{"compound": "trigonal AsHf4N4Te", "space_group": "#164", "method": "r²SCAN", "modulus of rigidity [GPa]": 71, "elastic modulus [GPa]": 184}
{"compound": "rhombohedral Cu2Zn15Zr2(10-11) surface", "space_group": "#166", "method": "r²SCAN", "E_vac − EF [eV]": 4.40}